Computed values

We ran r2SCAN meta-GGA on SrPdSi3 (I4mm, no. 107) and found that its mean ε2 over 800–2500 nm (interband only, no Drude term) is 36.

When Nb2RuIr5 (Pbam) is calculated with r2SCAN meta-GGA, the mean ε2 over 800–2500 nm (interband only, no Drude term) is 36.

We ran r2SCAN meta-GGA on Ca2PdGa3Al4 (P-4m2, no. 115) and found that its mean ε2 over 800–2500 nm (interband only, no Drude term) is 26.

When CrMnCo2 (I4/mmm, no. 139) is calculated with r2SCAN meta-GGA, the mean ε2 over 800–2500 nm (interband only, no Drude term) is 35.